* monoclinic strontium pyroniobate (Sr2Nb2O7) (C2/m): DFT-PBEsol calculated smallest direct gap 4.200 eV [experiment: Sr2Nb2O7 (layered perovskite, Cmc21): band gap 4.0 eV]